{"compound": "S (sulfur)", "space_group": "P3₂, #145", "system": "substitutional Be atom (Be_S) (site 1 of 2), 1 in 27", "method": "r²SCAN+D3(BJ)-ATM", "substitution energy E_sub [eV]": -0.1}
{"compound": "Zr₂TaSe₆ (zirconium tantalum selenide)", "space_group": "R-3, #148", "system": "sheet, 1 layer", "method": "vdW-DF2", "work function φ [eV]": 5.3}
{"compound": "BiTlF6", "space_group": "R-3", "system": "Pb substituting for Bi, 1 in 4", "method": "DD-RSH-CAM", "theoretical ε(lowest unoccupied) − ε(highest occupied) [eV]": 2.864, "net magnetic moment of the simulation cell (spin only) [μ_B]": 1, "largest atomic spin magnetic moment [μ_B]": 0.455}
{"compound": "Ti₄AlSb (titanium aluminum antimonide)", "space_group": "C2/m, #12", "system": "(110) facet, 10.2 Å film", "method": "r2SCAN meta-GGA", "theoretical VBM–CBM gap [eV]": 0.0}
{"compound": "In2PSb", "space_group": "Pm", "system": "Pb substituting for In (site 4 of 6), 1 in 12", "method": "rev-vdW-DF2", "substitution energy E_sub [eV]": 1.0}
{"compound": "Co₂Pt intermetallic", "space_group": "I4/mmm, #139", "system": "(110) facet, 3.7 Å film", "method": "PBEsol+SOC", "work function φ [eV]": 5.1}
{"compound": "Nb₃Mo₂ intermetallic", "space_group": "I4/mmm, #139", "system": "neutral Nb vacancy (V_Nb) (14-fold site), 25-atom cell", "method": "r2SCAN meta-GGA", "displacement d_max of the most displaced host atom [Å]": 0.069}
{"compound": "FeCo₆Al₅ intermetallic", "space_group": "C2/m, #12", "system": "substitutional Cd on the Al site (Cd_Al) (site 3 of 3), 1 in 15", "method": "DFT (PBEsol)", "substitution energy E_sub [eV]": 2.4}
{"compound": "CaBa₃TeSe₃", "space_group": "Amm2, #38", "method": "PET-MAD-S 1.6 (machine-learned potential)", "Voigt–Reuss–Hill shear modulus [GPa]": 23.68, "E_Hill [GPa]": 59.17, "highest zone-center phonon frequency of the computed cell [1/cm]": 183.7, "mixing energy relative to Ba₃CaSe₄ and Ba₃CaTe₄ in the Cmmm structure [meV atom⁻¹]": 5.209, "Poisson's ratio (Voigt–Reuss–Hill average)": 0.249, "v_L (polycrystal) [km/s]": 3.853}
{"compound": "Ru₂RhCo₃ intermetallic", "space_group": "P3m1, #156", "method": "r2SCAN meta-GGA", "K_0 [GPa]": 254}
{"compound": "NbW₃Mo₂C₃ (niobium tungsten molybdenum carbide)", "space_group": "P3m1, #156", "system": "neutral W vacancy (V_W) (site 3 of 3), 36-atom cell", "method": "HSE06 hybrid DFT", "density of states within about 0.4 eV of the Fermi energy [states/eV per atom]": 0.343}
{"compound": "Ba2P7I", "space_group": "P21/m", "system": "neutral Ba vacancy (next to 1 I and 10 P), 40-atom cell", "method": "DFT-LDA", "remark": "doubtful: the moment doesn't fit the electron count, so bands are partly filled on this k-mesh", "net magnetic moment of the simulation cell (spin only) [μ_B]": 0.952, "largest atomic spin magnetic moment [μ_B]": 0.127}
{"compound": "kesterite ZnCu₂GeTe₄", "system": "substitutional S on the Te site (S_Te), 1 in 16", "method": "vdW-DF-C09", "remark": "doubtful: it includes the strain energy of another functional's geometry", "substitution energy E_sub [eV]": -0.8}
{"compound": "ordered In₀.₆Ga₀.₄P", "space_group": "Imm2, #44", "system": "(010) facet, 10.1 Å film", "method": "HSE06 hybrid DFT", "theoretical VBM–CBM gap [eV]": 1.8}
{"compound": "stibnite antimony sulfide", "space_group": "Pnma, #62", "system": "substitutional Mo on the Sb site (Mo_Sb) (5-fold site), 1 in 16", "method": "LDA+U", "net magnetic moment of the simulation cell (spin only) [μ_B]": 3, "largest atomic spin magnetic moment [μ_B]": 2.057}
{"compound": "Pd₂AuCu₉ intermetallic", "space_group": "P4/mmm, #123", "system": "substitutional Cd on the Cu site (Cd_Cu) (site 2 of 4), 1 in 36", "method": "r2SCAN meta-GGA", "density of states within about 0.4 eV of the Fermi energy [states/eV per atom]": 0.265}